[HSE06] H interstitial near the amorphous HfO2/amorphous In2O3 interface, 0.9 Å from interface 2 in a-HfO2, bonded to 1 O for q = +1 and to 2 In for q = -1 (remark: one site in one model; shallow levels aren't counted): stable charge q between the valence and conduction band edges of a-In2O3 = 1 e
[ωB97X-D3(BJ)] gaseous TaCl4(OH), name: tetrachloro(hydroxo)tantalum: shortest Ta–Cl bond length (central atom to ligand) = 2.280 Å, max. central atom-ligand distance d(Ta-Cl) = 2.341 Å, tantalum–oxygen distance = 1.868 Å, minimum bond angle θ(Cl–Ta–Cl) = 90 deg, largest chlorine–tantalum–chlorine bond angle = 178 deg, smallest chlorine–tantalum–oxygen angle = 88 deg
[PBE0-D3(BJ)//ωB97X-D3(BJ)] gas-phase dissociative electron attachment e⁻ + TaCl4(NEtMe) → TaCl4⁻ + NEtMe (remark: not checked against measurements; a ground state's spin is unsure): reaction threshold energy from thermochemistry at 0 K = 1.39 eV
[r²SCAN] amorphous InGaZnO4 quenched at 270 K/ps, In atom (with a share of the trapped electrons; neighbours O at 2.22, 2.24 and 2.36 Å; nearest metal Ga at 3.05 Å; 2.69 Å from the defect) at interstitial H (charge -1; as a hydroxyl; nearest metals Zn at 2.5 Å, In at 2.5 Å, In at 2.7 Å, Zn at 2.7 Å and Zn at 2.8 Å) (remark: such values missed their lab check, which had only other elements; a learned potential made the glass; the structure isn't a minimum in HSE06; it may ionize in a larger cell; metals trap two of the electrons, and in HSE06 such forms are almost never as stable as charge +1; includes a lasting rearrangement of the glass): C_Q(¹¹⁵In) = -271 MHz, electric field gradient asymmetry parameter = 0.42
[r2SCAN+rVV10] MeCHO adsorbed on bare Cu(111), adsorbed without dissociation, 1.14/nm² (remark: this method missed its lab check): adsorption energy (negative if bound) = -0.51 eV
[harmonic transition-state theory on rev-vdW-DF2] the reaction Al(N(CH3)2)(Me-amd)* → Al(N(CH3)2)* + Me-amd* on Al/Rh-terminated RhAl(110), Me-amd: N,N'-dimethylacetamidinate (remark: this method missed its lab check on barriers): log10(k_f/s⁻¹) at 200 °C = 0.5, log10(k_f/s⁻¹) at 300 °C = 2.6, log10(k_f/s⁻¹) at 400 °C = 4.0, log10 of the site-normalized backward rate constant in s⁻¹ at unit coverages, 300 °C = 7.4
[r2SCAN+rVV10] amorphous SiO2 (OH/Si = 1/6, modeled as Si36O75H6), one Ar atom, most stable site in a single supercell, center 3.19 Å from the nearest unperturbed host atom, shortest guest–host distance d(Ar–O) = 3.23 Å, static (remark: the glass is a bond-switching model): Bader charge on Ar = 0.00 e, maximum displacement d_max of any glass atom = 0.06 Å, host strain energy = 0.01 eV
[ωB97M-V//ωB97X-D3(BJ)] gaseous Ta(SiH3)Cl4, name: tetrachloro(silyl)tantalum: cation relaxation energy (E_rearranged − E_neutral geometry) = -1.74 eV, E(anion//anion) − E(anion//neutral) = -0.47 eV
[binary-encounter-Bethe (BEB) theory on Hartree-Fock orbitals with an ωB97M-V threshold] gaseous MnO2Cl, name: chlorodioxomanganese (remark: not checked against measurements; its ionization threshold is unsure; Hartree-Fock's electronic state may differ from DFT's; a ground state's spin is unsure): total electron ionization cross section at 12 eV = 0.0585 Å², total electron ionization cross section at 15 eV = 0.672 Å², total electron ionization cross section at 20 eV = 2.17 Å², total electron ionization cross section at 30 eV = 4.63 Å², total electron ionization cross section at 50 eV = 6.97 Å², total electron ionization cross section at 70 eV = 7.72 Å²
[B2GP-PLYP-D3(BJ)//ωB97X-D3(BJ)] gaseous RuFCl3⁺, doublet, cation of: trichlorofluororuthenium: ΔE_elec (quartet − doublet) = 0.29 eV
[r2SCAN-D4//ωB97X-D3(BJ)] the gas-phase dissociative electron attachment e⁻ + SnF2I → SnFI + F⁻ (remark: not checked against measurements): reaction threshold energy from thermochemistry at 0 K = -0.14 eV
[r2SCAN+rVV10] free-standing (110) slab of monoclinic (P21/c) HfO2 with 3 cation layers, uncovered surfaces (remark: not checked against measurements; it may have no barrier to the lower form; only metastable): interlayer spacing between cation layers 1 and 2 (numbered from the surface with the higher vacuum level) = 1.431 Å, interlayer spacing between cation layers 2 and 3 (numbered from the surface with the higher vacuum level) = 1.987 Å
[PBE0-D3(BJ) on r2SCAN+rVV10 geometries] glassy Hf2Si2O5N2, reaction Hf-O + HF → Hf-F + H-O of one molecule with one Hf-O bond, at one 1.89 Å bond picked as typical, with the attacked Hf bonded to 3 O and 2 N, and the leaving O to 1 Si and 1 Hf at an angle of 157° to the bond (remark: a learned potential made the glass; the attacked bond doesn't fully break): computed Γ-point band gap of the cell at the transition state = 5.02 eV, computed Γ-point electronic gap of the cell in the reaction's final state = 4.97 eV
[r2SCAN+rVV10] Al(110) + 2.2 N/nm² (adsorbed on the bare surface), reaction NH3(g) → N(surface) + 3/2 H2(g), 0.90 nm² slab cell (remark: this method missed its lab check; a rebuilt layer, which a real surface needn't reach): coverage-averaged reaction energy, 0 → this coverage = -0.56 eV
[rev-vdW-DF2//r2SCAN+rVV10] surface-fluorinated monoclinic HfO2(-111) (F coverage: 18.3 atoms/nm²), reaction Hf(hfac)3* + F* + Hhfac(g) → Hf(hfac)4* + HF(g) at a top Hf atom (originally bonded to already come out onto the surface, 6.3 Å from its site, and has 6 F), rebuilt surface, 1.31 nm² simulation cell (remark: not checked against measurements; crowded by its periodic images; the surface has many rebuilt forms, and lower ones may exist; the surface is metastable, as it has a lower form): reaction energy of the ligand's uptake = 0.34 eV
[LDA] cation–anion codoped Pca2₁ Hf0.5Zr0.5O2 (Ga on 3.12% of cation sites, F on 1.56% of anion sites), no applied stress, one quasirandom Zr16Hf15GaO63F supercell, single-domain homogeneous reversal by way of the T phase (P4_2/nmc) (remark: the same calculation in r2SCAN+rVV10 missed its lab check; real films switch at far lower fields): forward-switching intrinsic E_c, from the steepest gradient of the energy–polarization path = 13.0 MV/cm, intrinsic coercive field from the maximum slope of the switching path, backward = 11.2 MV/cm
[r²SCAN] cubic vanadium gallium nitride V3Ga2N [P4132, cubic], r2SCAN-optimized geometry (remark: a lower, magnetic state may exist): average Fermi velocity = 1.61 ×10⁵ m/s
[ωB97M(2)//PBE0-D3(BJ)] the gas-phase reaction Hf(OtBu)4 + H2S → Hf(OtBu)3(SH) + tBuOH (remark: not checked against measurements): heat of reaction at 298 K (ΔH, negative if exothermic) = 37.4 kJ mol⁻¹
[LC-ωPBE-D3(BJ)/SMD//B3LYP-D4] HF2⁻-mediated Si–O bond scission in the SiO2 model cluster SiF3-OSi(OH)3 in water, 3 additional explicit water molecules, 1 M etchant, associative mechanism (remark: this method missed its lab check; in ωB97M-V/SMD it lies below a neighboring minimum, so is no barrier from that side): relative Gibbs energy of the third transition state (hydrogen transfer, 25 °C, separated reactants = 0) = -39.6 kJ mol⁻¹
[PBEsol ΔSCF on r2SCAN+rVV10 geometries] Ir(111), with a quarter layer of O in fcc hollows (2×2), Xe atom (bonded to Ir of the surface) of reacted XeF2 (split into Xe (on Ir) and 2 × F (on Ir)), coverage 0.98 per nm² (remark: not checked against measurements; other products may be lower): work-function-corrected Xe 3d5/2 binding energy shift vs. Xe with 2 bonded F neighbours in XeF2 vapour (Φ of the adsorbate-free surface added) = -4.45 eV
[ωB97M-V without VV10//ωB97X-D3(BJ)] gaseous WO2(OH)(OtBu), name: (tert-butoxo)(hydroxo)dioxotungsten (remark: not checked against measurements): isotropic static electronic polarizability = 15.0 Å³
[r2SCAN-D4/SMD//B3LYP-D4] HF-aided breaking of the Si-Si bond by H2O under aqueous conditions in silicon modeled as the cluster Si(OH)3-SiH3, 3 additional explicit water molecules, 1 M etchant, associative mechanism (remark: this method missed its lab check; in ωB97M-V/SMD it lies below a neighboring minimum, so is no barrier from that side): ΔG_TS1 relative to the sum of the isolated reactants (Si–O bond making, T = 25 °C) = 71.0 kJ mol⁻¹
[r²SCAN] the fcc Cu(111) / 4 atomic planes of hcp Re(0001) / fcc Cu(111) junction, listed from the bottom up, matched at 16:13:16 surface cells, strained by up to 1.1%, each crystal's close-packed rows turned from the last one's by 14° then 14°, the two leads aligned (remark: an idealized interface): net Bader charge per unit area of the lower Cu = -0.5 e/nm², net Bader charge per unit area of the Re = 0.9 e/nm², upper copper net Bader charge per unit area = -0.5 e/nm²
[r²SCAN] additional Cu atom in phosphosilicate glass (PSG) containing one P atom for every eight Si atoms, q = +1 e, averaged over the simulation cells (remark: the glass is a bond-switching model): QTAIM charge of Cu at the start of migration = 0.76 e, total spin moment at the initial state (IS) of the hop = 0 μB, distance from Cu to its nearest atom at the start of migration = 1.90 Å, initial-state strain energy of the glass matrix for migration = 0.55 eV
[optB88-vdW//rev-vdW-DF2] the reaction TaNBr2* → TaBr2* + N* on N-terminated ε-TaN(10-11) (remark: this method puts whole depositions too far uphill): reaction energy at infinite separation of the adsorbed species = 1.20 eV
[r2SCAN+rVV10//rev-vdW-DF2] cleavage of CH3OH* into CH3* and OH* on δ-Ni2Si(100) terminated by Ni (axis convention b < a < c) (remark: the same calculation in rev-vdW-DF2 missed its lab check): transition-state energy relative to the adsorbed reactant = 1.39 eV, transition-state energy referenced to the vapor-phase reactant = 0.39 eV
[ωB97M-V//ωB97X-D3(BJ)] gas-phase dissociative ionization e⁻ + AlMe2(acac) → AlMe(acac)⁺ + CH3 + 2 e⁻, acac: acetylacetonato (remark: not checked against measurements): reaction threshold energy from thermochemistry at 0 K = 8.62 eV
[ωB97X-D3(BJ)] reactant-side complex (gas-phase ligand exchange, AlF3 + SiCl4 → AlClF2 + SiCl3F), spin singlet: Si-F internuclear distance for the bond formed in going from reactants to products = 3.26 Å, Si-F Mayer bond order (bond formed by the reaction) = 0.02
[HSE06 on r2SCAN+rVV10 geometries] ZrO2 doped with 12.5% Ta (cation-site basis) in the polar orthorhombic Pca2_1 phase, with 3.12% cation vacancies (cation-site basis) as charge compensation, no applied stress, Zr27Ta4O64 quasirandom supercell (one configuration), homogeneous reversal via polar-spacer layer interchange: computed E_g (at the transition state) = 5.18 eV
[scalar-relativistic PBE0] free pair of neutral magnesium and gold atoms, zero of energy at infinitely separated atoms, lowest electronic state obtained (remark: not checked against measurements): energy relative to the separated atoms at R = 0.25 Å = 8961.4 eV, energy relative to the separated atoms at R = 0.3 Å = 5739.1 eV, energy relative to the separated atoms at R = 0.35 Å = 3864.8 eV, energy relative to the separated atoms at R = 0.4 Å = 2703.0 eV, energy relative to the separated atoms at R = 0.45 Å = 1933.7 eV, energy relative to the separated atoms at R = 0.5 Å = 1405.3 eV
[r²SCAN] Si dangling bond back-bonded to two N and one O near the Si4O5N2/Si(001) interface, 4.1 Å into the amorphous Si4O5N2 from interface 1, total charge 0, reaction: Si-F + H2O → Si-OH + HF (remark: one path at one site in one model; an end point may not be fully relaxed; not checked against measurements): energy barrier from the initial state to the transition state = 1.73 eV
[r2SCAN with HSE06 band edges] ZrO2 [P42/nmc], interstitial Zn, with the pure elements as reservoirs (remark: a lower state may be missing; not checked against measurements): formation energy with the Fermi level at midgap = 1.89 eV, ground-state defect charge for E_F − E_V = E_g/2 = 2 e